Computed values

According to GW (G0W0@PBE), ILi in Fm-3m, #225 (ε_[001] = +1%, uniaxial) has a theoretical band gap of 6.0 eV. Experiment gives unstrained ILi (rock salt, Fm-3m) a band gap of 6.1 eV (mostly low-temperature values).
According to PBE0@PBE, tetragonal C2Sr in I4/mmm, #139 (+2% axial strain along [110] at fixed cross-section) has a theoretical band gap of 3.7 eV.